Computed values

amorphous In-Ga-Zn oxide (In:Ga:Zn = 1:3:6), Zn atom (bonded to 4 O; to 5 O without the defect; 3.75 Å from the defect) at interstitial H (charge -1; as H on metal; nearest metals Zn at 1.7 Å, In at 1.9 Å, Zn at 2.8 Å, Zn at 2.9 Å and Zn at 3.2 Å); HSE06 on r2SCAN geometries (remark: such values missed their lab check; a learned potential made the glass; usually not the lowest form at this charge); ⁶⁷Zn NQCC (C_Q) -17.4 MHz
amorphous InGaZnO4 (cooled at 270 K/ps), Zn atom (bonded to 4 O; 3.90 Å from the defect) at interstitial H (charge +1; as a hydroxyl; nearest metals Ga at 2.5 Å, Zn at 2.5 Å, Ga at 2.7 Å, Ga at 3.4 Å and In at 3.4 Å); r2SCAN (remark: such values missed their lab check; a learned potential made the glass); ⁶⁷Zn NQCC (C_Q) -31.5 MHz; asymmetry η_Q of the quadrupole coupling tensor 0.69
amorphous multicomponent oxide with In, Ga and Zn cations in a mole ratio of 1:3:2, Zn atom (bonded to 4 O; 3.52 Å from the defect) at interstitial H (charge -1; as H on metal; nearest metals Zn at 1.9 Å, In at 1.9 Å, Ga at 2.6 Å, In at 2.8 Å and Zn at 2.8 Å); HSE06 on r2SCAN geometries (remark: such values missed their lab check; a learned potential made the glass; usually not the lowest form at this charge; includes a lasting rearrangement of the glass); ⁶⁷Zn NQCC (C_Q) 18.0 MHz
amorphous In-Ga-Zn oxide (In:Ga:Zn = 2:1:2), Zn atom (bonded to 4 O at 1.90 to 2.04 Å), defect-free, quenched sample 3; r2SCAN (remark: such values missed their lab check; a learned potential made the glass); ⁶⁷Zn NQCC (C_Q) -17.7 MHz; asymmetry η_Q of the quadrupole coupling tensor 0.38